crystal; symmetry; case; expt.; method; remark; result
perovskite BaZrS3; Pnma; +3% biaxial strain in the (010) plane; -; GGA-PBEsol; -; "hole mass (harmonic mean over directions) 0.362 m_e; energy relative to the unstrained cell 19.21 meV/atom; mean in-plane stress, positive in tension 4.137 GPa"
Ge2MoSi4W2; C2, #5; under biaxial strain of -1.2% in the (001) plane; -; GGA-PBEsol; -; calculated band gap 0.0 eV
ThTi2O6; C2/m; +3% uniaxial strain along [001], other dimensions held; -; r²SCAN; doubtful; mean electron effective mass 1.98 electron masses
orthorhombic magnesium silicon nitride; Pna21, #33; (010)-plane biaxial strain: +1%, cell clamped out of plane; -; GGA-PBE; -; mean electron effective mass 0.34 electron masses
Ag11CuSn4; Fmm2, #42; under biaxial strain of -3% in the (010) plane; -; GGA-PBEsol; -; density of states within about 0.4 eV of the Fermi level 0.253 states/eV per atom
O6SnSrTi2; P4/mmm, #123; -; -; r²SCAN; -; formation energy -2.9 eV per atom
ordered W0.25Mo0.75S1.5Se0.5; P3m1, #156; under biaxial strain of +2% in the (0001) plane; -; GFN1-xTB (tight binding); doubtful: it relaxed to a cell whose proportions differ from the given one's by over 8%; volume 19 Å³ per atom
HfZrGeTiO8; I-4; -; -; GGA-PBEsol; without LO-TO splitting; highest zone-center phonon frequency 767 cm⁻¹
B2NSb; P-6m2, #187; -; -; rev-vdW-DF2; -; formation energy 1.6 eV per atom
ordered Hf0.5Zr0.5O2; Pc, #7; -; -; GGA-PBEsol; doubtful; hole mass (harmonic mean over directions) 2.630 m_e
CoNi2Pd; P3m1, #156; -; -; GGA-PBE; -; net magnetic moment 0.9 μB per atom
TaInPCl; -; sheet; -; MACE-MPA-0 (machine-learned potential); without LO-TO splitting; highest zone-center phonon frequency 292 cm⁻¹
cubic perovskite BZO; -; -0.8% [110] uniaxial strain; unstrained BaZrO3 (cubic perovskite, Pm-3m): band gap = 5.33 eV; r²SCAN; -; calculated band gap 3.6 eV
FeINiSb; P3m1, #156; -; -; PET-OMat-S (machine-learned potential); doubtful: it relaxed to a cell whose proportions differ from the given one's by over 8%; lowest optical phonon at the zone centre (negative if imaginary) 53.41 cm⁻¹
In4PAs3; P-43m; +0.8% uniaxial strain along [111]; -; GFN1-xTB (tight binding); -; "energy relative to the unstrained cell 0.297 meV/atom; uniaxial stress, positive in tension 0.459 GPa"
ordered Cd0.5Zn0.5Ga2O4; F-43m, #216; -; -; GGA-PBEsol; -; mean electron effective mass 0.21 electron masses